Calculated properties

## surface step Ni(CH2CHCH)(ads) → Ni(ads) + CH2CHCH(ads) on NiSi2(111) with Si termination
optB88-vdW//rev-vdW-DF2 results
remark: the same calculation in rev-vdW-DF2 missed its lab check; the saddle is mainly another motion than the bond's breaking
activation barrier from the adsorbed reactant: 0.70 eV